DFT results

Calculations on the Ga vacancy sitting at the Ga core of the perfect 60° dislocation in gallium monoarsenide [F4̄3m] (Burgers vector 1/2⟨110⟩, line along ⟨110⟩, glide plane (111), core structure: glide set, with a 5/7 ring and a single period, one defect per 16.0 Å of line) with dielectric-dependent r2SCAN hybrid on r2SCAN geometries (remark: the same calculation in r2SCAN missed its lab check in Si; includes the potential of a charged line, which depends on the cell) yield an E_b to the dislocation (E_b > 0 attractive), E_F at midgap, q_core = -1, q_bulk = -2 of 2.41 eV. Calculations on In on Si's site at the threading edge (a-type) dislocation in SiC [P63mc] (4H polytype, Burgers vector 1/3⟨11-20⟩, line along [0001], glide plane (1-100), lowest core structure found, one defect per 10.1 Å of line) with dielectric-dependent r2SCAN hybrid on r2SCAN geometries (remark: the same calculation in r2SCAN missed its lab check in Si; may not be converged with the cell's size; a better reconstructed core would probably bind less) yield a segregation energy to the dislocation for charge state -1, sign chosen so that positive means attraction of 3.05 eV. Calculations on Ir on Si's site at the Frank partial of interstitial type in Si [Fd-3m] (Burgers vector 1/3⟨111⟩, line along ⟨110⟩, fault plane (111), core structure: 5/7 ring, with every atom fourfold, one defect per 15.4 Å of line) with HSE06 on r2SCAN geometries (remark: the same calculation in r2SCAN missed its lab check) yield an E_b to the dislocation (E_b > 0 attractive), E_F at midgap, q_core = -1, q_bulk = +1 of 1.22 eV, a segregation energy to the dislocation for charge state +1, sign chosen so that positive means attraction of 1.01 eV, a segregation energy to the dislocation for charge state 0, sign chosen so that positive means attraction of 1.18 eV and a segregation energy to the dislocation for charge state -1, sign chosen so that positive means attraction of 1.60 eV.